Calculated properties

Calculations on a Fe-on-B substitution (Fe_{B}) in cubic BN (lowest-energy configuration for each charge state) with DFT (r2SCAN) (remark: not checked against measurements) yield a relaxation volume (charge state -1, electron reservoir at the VBM) of 10.6 Å3, a relaxation volume ΔV_rel of the -1 charge state, Fermi energy at the conduction band edge of 10.1 Å3, a dE_f/dε_∥ ((001) biaxial strain, tension positive, charge state -1, EF = E_VBM) of -408 meV/% and a strain coefficient of the formation energy for uniaxial stress along [110], tension positive, charge state q = -1, EF = VBM of -205 meV/%.
Calculations on the reaction In* + 3 F* + HCl(g) → In vacancy + InF2Cl(g) + HF(g) at a top In atom (originally bonded to 3 O and 3 F) on fluorinated (111)-oriented slab of bixbyite In₂O₃ with 3.4 × 10¹⁴ fluorine atoms per cm² (periodic surface cell, 1.78 nm² in area) with RPBE//r2SCAN+rVV10 (remark: r2SCAN+rVV10 missed its lab check on which materials etch) yield an overall reaction energy per removed atom of 3.28 eV.
With DFT (r2SCAN), we obtain for an In atom (bonded to 6 O at 2.11 to 2.33 Å) in amorphous mixed oxide of indium, gallium and zinc in the atomic proportions 3:1:1 (no defects, quench #1) (remark: such values missed their lab check, which had only other elements; a learned potential made the glass) a ¹¹⁵In quadrupolar coupling constant C_Q of -193 MHz and an asymmetry parameter of the nuclear quadrupole interaction of 0.37.
With r2SCAN+SOC + Boltzmann transport with a constant mean free path, we obtain for rock-salt YTe (space group Fm-3m) (DFT-r2SCAN optimised crystal structure) (remark: the same calculation in r2SCAN missed its lab check; without dispersion, so weakly bound layers or chains may lie too far apart; the lattice has imaginary phonons at 295 K in one or more functionals) a Hall carrier density at 295 K from the absolute value of the average Hall coefficient of 2.17 ×10²² cm⁻³ and a 295 K Hall mobility per nm of MFP of 2.35 cm² V⁻¹ s⁻¹.
Calculations on pseudomorphic V on Rh(111) with r2SCAN+rVV10 yield an algebraically smaller principal coherency strain vs the film's own bcc (110) (tensile positive, compressive negative) of -10.0 %, a higher principal coherency strain in the film, against its own bcc (110) (positive if tensile) of 10.3 % and an ε∥ relative to fcc (111) at the same atomic volume (+ tensile, − compressive) of 1.1 %.
Calculations on the Ga-O bond-breaking step in the aqueous HCl etching of In, Ga, Zn or Sn oxide (e.g. IGZO or ITO, modeled by the Ga(OH)₂(H₂O)-OSn(OH)₃ cluster) (route starting with metal binding of the new group, in 1 M pre-associated etchant with 3 extra explicit solvent waters) with r2SCAN-D4/SMD//B3LYP-D4 (remark: this method missed its lab check; includes the metal's uptake of water; the metal may hold too few waters; forms with a further bridge, which can be much lower, were left out) yield a complexation free energy at 25 °C (reactant complex minus separated reactants) of -97.5 kJ mol⁻¹, a G_rel of the Ga–Cl bond-forming, H-transfer transition state TS1 (25 °C, zero at separated reactants) of -87.2 kJ mol⁻¹, a G_rel of the intermediate after coordination of a new non-water ligand to the metal and before bond cleavage (25 °C, reference: separated reactants) of -106.6 kJ mol⁻¹ and a ΔG(separated reactants → product complex) at 25 °C of -102.8 kJ mol⁻¹.
Calculations on an O atom (neighbours In at 2.13 Å (which has 5 O), In at 2.17 Å (6 O), In at 2.19 Å (5 O), In at 2.19 Å (6 O); 2.37 Å from the defect) at an O vacancy holding one H (charge +1; as H on metal; the missing O was bonded to 4 In; nearest metals In at 2.0 Å, In at 2.3 Å, In at 2.6 Å, In at 2.6 Å and In at 3.5 Å) in amorphous mixed oxide of indium, gallium and zinc in the atomic proportions 4:1:1 with HSE06 on r2SCAN geometries (remark: such values missed their lab check; a learned potential made the glass) yield a C_Q(¹⁷O) of 1.83 MHz and an asymmetry parameter of the nuclear quadrupole interaction of 0.47.
With DFT (r2SCAN), we obtain for wurtzite-phase Al₀.₇₅Sc₀.₂₅N in which 4.17% vacancies on the cation sublattice are compensated by 4.17% vacancies on the nitrogen sublattice (cell and ions relaxed to zero stress, single Al₃₄Sc₁₂N₄₆ SQS cell) (remark: the same calculation in r2SCAN+rVV10 missed its lab check) a kt² of 25.1 %.
Calculations on the reaction Al(iPr-amd)Cl* → AlCl* + iPr-amd* on Al/Ni-terminated NiAl(110) (iPr-amd: N,N'-diisopropylacetamidinate) with RPBE//rev-vdW-DF2 (remark: this method puts whole depositions too far uphill) yield a reaction energy with each species adsorbed separately of 1.00 eV.
Calculations on an In atom (bonded to 6 O at 2.06 to 2.41 Å) in glassy InGaZnO₄ (no defects, quench #3) with LAK on r2SCAN geometries (remark: such values missed their lab check, which had only other elements; a learned potential made the glass; the sign means little, as η is near 1) yield a ¹¹⁵In quadrupolar coupling constant C_Q of -284 MHz.
Calculations on an O atom (bonded to 3 In and 1 Zn; 3.03 Å from the defect) at interstitial H (charge -1; as a hydroxyl; nearest metals In at 2.3 Å, Zn at 2.5 Å, In at 2.6 Å, Zn at 2.8 Å and In at 2.9 Å) in amorphous In-Ga-Zn oxide (In:Ga:Zn = 4:2:3) with LAK on r2SCAN geometries (remark: such values missed their lab check; a learned potential made the glass; metals trap two of the electrons, and in HSE06 such forms are almost never as stable as charge +1; includes a lasting rearrangement of the glass) yield a C_Q(¹⁷O) of -3.01 MHz.
With DFT (r2SCAN), we obtain for Mg on Si's site in TiSi2 (space group Fddd) (with a the shortest axis and c the longest) (remark: not checked against measurements) an E_f − E_f,min for Mg sites, Ti-rich limit bounded by zero native defect formation energy of 0.00 eV, an E_f − E_f,min for Mg sites, Si-rich limit bounded by zero native defect formation energy of 3.25 eV and a relative formation energy of Mg (most stable site = 0) at chemical potentials midway between the two limits of 0.51 eV.
Calculations on an inhibitor layer of aniline (bound by aniline → C6H6N* + H*, opening a bond of the surface) on F/NH-terminated amorphous Si₃N₄ (4.3 F nm⁻², 4.3 NH nm⁻²) (1.16 nm² of surface per supercell) with HSE06-D3(BJ)//r2SCAN+rVV10 (remark: r2SCAN+rVV10 missed its lab check on layers' densities and losses; one patch of a glass that a learned potential made; the slab has a lower form; this layer may not form) yield a mean reaction energy of the molecules added between 0 and 0.9 per nm² of -1.66 eV, a mean reaction energy of the molecules added between 0.9 and 1.7 per nm² of -1.30 eV, a mean reaction energy of the molecules added between 1.7 and 2.6 per nm² of -1.16 eV, a mean reaction energy of the molecules added between 2.6 and 3.4 per nm² of -0.92 eV and a mean reaction energy of the molecules added between 3.4 and 4.3 per nm² of -0.49 eV.
Calculations on AlH2Cp adsorbed on Al-terminated γ-TiAl(110) with optB88-vdW//rev-vdW-DF2 (remark: the same calculation in rev-vdW-DF2 missed its lab check on binding energies; a bond is so stretched that an adsorbate may be little more than its pieces; some starts fell apart, so it may be short-lived) yield an adsorption free energy in the harmonic approximation at 200 °C and 10 Pa of -0.82 eV, an adsorption free energy in the harmonic approximation at 300 °C and 10 Pa of -0.55 eV and an adsorption free energy in the harmonic approximation at 400 °C and 10 Pa of -0.28 eV.
With ωB97M-V/SMD//B3LYP-D4, we obtain for the intermediate in the aqueous oxidation of the Si-H bond of Si(SiH3)(OH)2-H (a cluster model of silicon) by H2O2 (3 further explicit waters, etchant at 1 mol/L, multistep oxidation; at this point: adduct) a Wiberg bond order between the central Si and the leaving H of 0.82, a q_IAO(central Si) of 1.25 e and a leaving H atom charge (IAO) of -0.25 e.
Calculations on the gas-phase EI fragmentation COF₂ + e⁻ → [FCO]⁺ + F + 2e⁻ with PBE0-D3(BJ)//ωB97X-D3(BJ) (remark: not checked against measurements) yield a thermochemical threshold at 0 K of 14.62 eV.